Computed values

Within HSE06-D3(BJ)//r2SCAN+rVV10, the etch step (*O)3Ti(OH) + HF(g) → (*O)3TiF + H2O(g) (HF replacing OH; Ti in place of the reacting Si atom) on single-silanol-terminated (101) surface of α-cristobalite SiO$_2$ with a hydroxyl density of 4.9 nm⁻² (1.63 nm² supercell) (remark: not checked against measurements; a lower adsorbed state, with the proton already passed, may exist) is found to have an adsorption energy before reaction (negative if bound) of -0.61 eV.
Within rev-vdW-DF2//r2SCAN+rVV10, the reaction SnCl2(g) → SnCl2* (addition to dangling bonds; the Sn atom bridges the two sites) at two bonded surface atoms (bare Si and bare Si) on Si(110) surface with all other surface sites capped by H (surface cell area 1.25 nm²) (remark: not checked against measurements; one of the step's bonds has already formed) is found to have an adsorption energy before reaction (negative if bound) of -0.96 eV.